{"compound": "K3TeH", "space_group": "Pm-3m, #221", "system": "neutral K vacancy, 40 atoms per supercell", "method": "GGA-PBEsol", "remark": "doubtful", "net spin moment of the cell [μB]": 0.057, "largest spin moment on one atom [μB]": 0.007}
{"compound": "Pt5SnSb", "space_group": "P4/mmm, #123", "system": "Pb at the Sb position, site fraction 1/4", "method": "GGA-PBEsol", "density of states within about 0.4 eV of the Fermi level [states/eV per atom]": 0.362}
{"compound": "LiFeCl4", "space_group": "I-4", "system": "(100) surface, 5.6 Å film", "method": "r²SCAN", "net magnetic moment [μB/atom]": 0.83}
{"compound": "LaNiGe", "space_group": "P63/mmc", "system": "neutral Ni vacancy, 24-atom cell", "method": "DFT-LDA", "density of states within about 0.4 eV of the Fermi level [states/eV per atom]": 0.880}
{"compound": "Ba4SrMg3Si4", "space_group": "Pm", "method": "MACE-MPA-0 (machine-learned potential)", "shear modulus (Hill average) [GPa]": 18.70, "Young's modulus (Hill average) [GPa]": 47.97, "highest zone-centre vibration of the computed cell [cm⁻¹]": 245.5, "energy of mixing from BaSrSi and BaMgSi in the Pnma structure [meV/atom]": 16.40, "Poisson's ratio (Hill average)": 0.283, "longitudinal speed of sound in a polycrystal [km/s]": 4.039}
{"compound": "AuCu3", "space_group": "P63/mmc, #194", "system": "Ni at the Cu position, site fraction 1/18", "method": "HSE", "remark": "doubtful", "substitution energy [eV]": 0.29}
{"compound": "Ti3SiO8", "space_group": "Cm, #8", "system": "neutral Ti vacancy (4-fold site), supercell size: 36 atoms, reference: pure elements", "method": "GGA-PBEsol", "formation energy [eV]": 14.90}
{"compound": "Ru3Rh", "space_group": "Imm2, #44", "system": "(100)-oriented surface, film 8.1 angstroms in thickness", "method": "HSE", "work function [eV]": 4.38}
{"compound": "fergusonite LaNbO4", "space_group": "C2/c", "system": "P substituting for O (site 2 of 2), 1 in 16", "method": "HSE", "remark": "doubtful: it includes the strain energy of another functional's geometry", "substitution energy [eV]": 6.88}
{"compound": "Cs3RbNa2As2", "space_group": "P3m1, #156", "system": "(11-20)-oriented surface, film 8.1 angstroms in thickness", "method": "HSE", "computed smallest direct gap [eV]": 0.293}
{"compound": "Ta5W3", "space_group": "R32, #155", "method": "SG4", "volume [Å³/atom]": 17.3}
{"compound": "V2RhC", "space_group": "R3m, #160", "system": "(11-20)-oriented surface, film 5.7 angstroms in thickness", "method": "r²SCAN", "mean distance to the nearest neighbour [Å]": 2.073, "distance between the film's outermost nuclei [Å]": 4.477, "shortest distance between two atoms [Å]": 1.938}
{"compound": "Rb2SrSnTe4", "space_group": "I-42m, #121", "system": "(001)-oriented surface, film 8.0 angstroms in thickness", "method": "PBEsol+D3(BJ)", "computed smallest direct gap [eV]": 1.100}
{"compound": "Li2BaCaP2", "space_group": "P-3m1, #164", "system": "(11-20)-oriented surface, film 4.4 angstroms in thickness", "method": "SCAN+rVV10", "remark": "doubtful: it includes the strain energy of another functional's geometry", "surface energy [J/m2]": 0.81}
{"compound": "Sc3RuGa2Al3", "space_group": "P-62m", "system": "(10-10) surface, 11.4 Å film", "method": "HSEsol", "remark": "doubtful: it includes the strain energy of another functional's geometry", "surface energy [J/m2]": 1.78}
{"compound": "Zr5SeS3", "space_group": "Cm, #8", "method": "GGA-PBEsol", "formation energy [eV/atom]": -1.37}
{"compound": "WCr4Ga", "space_group": "F-43m", "method": "WC", "density of states within about 0.4 eV of the Fermi level [states/eV per atom]": 0.716}
{"compound": "Ti10PdPt", "space_group": "C2/m, #12", "method": "PET-OMAD-S (machine-learned potential)", "bulk modulus [GPa]": 118}
{"compound": "Mn4Co3Ni", "space_group": "P4/mmm, #123", "method": "r²SCAN", "formation energy [eV/atom]": -0.20}
{"compound": "Zn2SiO4-V", "space_group": "Imma", "system": "Au substituting for Si, 1 in 4", "method": "HSE", "computed widest gap near the Fermi level [eV]": 1.889, "computed gap between filled and empty levels [eV]": 1.211, "net spin moment of the cell [μB]": 1, "largest spin moment on one atom [μB]": 0.348, "experimental value": "undoped Zn2SiO4 (willemite, R-3): band gap = 5.4 eV"}
{"compound": "CdFe2O4", "space_group": "I41/amd, #141", "system": "neutral O self-interstitial, 28 atoms per supercell", "method": "DFT-LDA", "net spin moment of the cell [μB]": 0.015, "largest spin moment on one atom [μB]": 3.966}
{"compound": "Ru3RhPt2", "space_group": "P3m1, #156", "system": "neutral Rh vacancy, supercell size: 54 atoms, reference: pure elements", "method": "PET-OMat-S (machine-learned potential)", "formation energy [eV]": 1.71}
{"compound": "CaCuBi", "space_group": "Pnma, #62", "system": "(010)-oriented surface, film 11.5 angstroms in thickness", "method": "HISS", "electron affinity [eV]": 3.40}
{"compound": "β-LiVPO5", "system": "Zn at the Li position, site fraction 1/4", "method": "r²SCAN", "lattice constant a [Å]": 7.183, "lattice constant b [Å]": 6.409, "lattice constant c [Å]": 7.279, "mean distance from the doped site to its 6 nearest neighbours [Å]": 2.098, "change in volume per atom [%]": 0.696}
{"compound": "SiSb2Te4", "space_group": "R-3m, #166", "system": "sheet, 2 layers thick", "method": "r2SCAN+rVV10", "cleavage energy [J/m2]": 0.32}
{"compound": "Zr2S", "space_group": "P-3m1, #164", "system": "(11-20)-oriented surface, film 10.6 angstroms in thickness", "method": "r2SCAN+SOC", "surface energy [J/m2]": 1.76}
{"compound": "Mg4Ta3MnN8", "space_group": "R-3m, #166", "method": "PBEsol+DMFT", "largest lasting moment of a d shell in the paramagnet [μB]": 4.564, "largest instantaneous moment of a d shell [μB]": 4.613}
{"compound": "Au", "space_group": "Fm-3m", "system": "Ca substituting for Au, 6.25% Ca", "method": "HSE", "density of states within about 0.4 eV of the Fermi level [states/eV per atom]": 0.251}
{"compound": "Hf4AlC2Se", "space_group": "P-6m2", "method": "GGA-PBEsol", "remark": "without LO-TO splitting", "highest zone-center phonon frequency [cm-1]": 603}
{"compound": "TiPdP", "space_group": "Pnma", "method": "SevenNet-l3i5 (machine-learned potential)", "remark": "without LO-TO splitting", "highest zone-center phonon frequency [cm-1]": 313}
{"compound": "BaMgGe", "space_group": "P213, #198", "method": "DD-RSH-CAM+SOC", "computed widest gap near the Fermi level [eV]": 0.754, "computed gap between filled and empty levels [eV]": 0.754}
{"compound": "Cu4As", "space_group": "I4/m, #87", "system": "(110)-oriented surface, film 8.2 angstroms in thickness", "method": "HSE", "remark": "doubtful: it includes the strain energy of another functional's geometry", "surface energy [J/m2]": 0.30}